triclinic Au<sub>2</sub>Cu<sub>13</sub> (space group P-1), point defect Li<sub>Au</sub>, 1 in 4 / PBEsol / substitution energy: -0.20 eV
cubic TiV<sub>4</sub>W (space group F-43m), point defect Nb<sub>W</sub>, 1 in 4 / PBEsol / substitution energy: 0.27 eV
orthorhombic CsIO<sub>3</sub> (caesium iodate) (space group Pmn2<sub>1</sub>), point defect S<sub>O</sub> (5-fold site), 1 in 18 / HSE06 / substitution energy: 1.94 eV
Ruddlesden-Popper Ba2ZrO4 (space group I4/mmm), Ge substituting for O (next to 1 Zr), 1 in 20 / vdW-DF2 (remark: doubtful: it includes the strain energy of another functional's geometry) / substitution energy: 8.56 eV
tetragonal SrTiO3 (space group I4/mcm), Ru substituting for Ti, 1 in 8 / HSE06 (remark: doubtful: it includes the strain energy of another functional's geometry) / substitution energy: 6.93 eV
trigonal ZnHfN<sub>2</sub> (space group P3m1), point defect Si<sub>N</sub> (6-fold site), 1 in 18 / PET-OMat-S+D3(BJ) (machine-learned potential) / substitution energy: 4.50 eV
BeCN2 (space group I-42d), Zn substituting for Be, 1 in 12 / HSE06 (remark: doubtful: it includes the strain energy of another functional's geometry) / substitution energy: 1.58 eV
triclinic CaGe<sub>2</sub>O<sub>5</sub>, point defect Ag<sub>Ge</sub> (site 3 of 3), 1 in 8 / r²SCAN / substitution energy: 7.90 eV
orthorhombic La<sub>2</sub>RhPt<sub>3</sub>Si<sub>4</sub> (space group C222), point defect Ca<sub>La</sub>, 1 in 6 / HSE06 / substitution energy: 1.10 eV
monoclinic Ca<sub>2</sub>Y<sub>3</sub>S<sub>6</sub> (space group C2/m), point defect Cl<sub>S</sub> (site 2 of 2), 1 in 18 / MACE-MPA-0 (machine-learned potential) / substitution energy: 0.77 eV
tetragonal ZrNiGe (space group P4/nmm), point defect Bi<sub>Ge</sub>, 1 in 8 / PBEsol / substitution energy: 1.77 eV
cubic Zr<sub>6</sub>AuGa (space group Pm-3), point defect Zn<sub>Ga</sub>, 1 in 4 / r2SCAN+SOC / substitution energy: 0.94 eV